Calculated properties

amorphous HfO2 with 6.7 OH per nm², reaction O-H* + Hf(OiPr)4 → O-Hf(OiPr)3* + iPrOH (Hf(OiPr)4 = tetraisopropoxohafnium) at a full inhibitor layer of aniline (bound by aniline + OH* → C6H6N* + H2O; 4.2 per nm²), less one molecule per cell,, 1.19 nm² cell, gas at 10 Pa; transition-state theory on rev-vdW-DF2//r2SCAN+rVV10 (remark: not checked against measurements; a surface atom is drawn up, over an unknown barrier; crowded by its periodic images; from a constrained structure, not a true saddle; one patch of a glass that a learned potential made; the true top may be higher; with estimated vibrations); log10(r_net / s⁻¹) per site at 150 °C, competing reactions neglected: -6.9; log10(r_net / s⁻¹) per site at 250 °C, competing reactions neglected: -6.9; log10(r_net / s⁻¹) per site at 350 °C, competing reactions neglected: -6.8
amorphous SiO2 film surface with an areal OH density of 4.1/nm², reaction C2F3O2* + H2O → CF3COOH + OH* at a full inhibitor layer of CF3COOH (bound by CF3COOH + OH* → C2O2F3* + H2O; 3.4 per nm²), 1.45 nm² cell, gas at 10 Pa; transition-state theory on rev-vdW-DF2//r2SCAN+rVV10 (remark: r2SCAN+rVV10 missed its lab check on layers' densities and losses; an unconfirmed saddle; one patch of a glass that a learned potential made; the loss may only thin the layer; the slab has a lower form; with estimated vibrations); log10(r_net / s⁻¹) per site at 150 °C, competing reactions neglected: -0.5; log10(r_net / s⁻¹) per site at 250 °C, competing reactions neglected: 0.2; log10(r_net / s⁻¹) per site at 350 °C, competing reactions neglected: 0.7; log10(r_net / s⁻¹) per site at 450 °C, competing reactions neglected: 1.1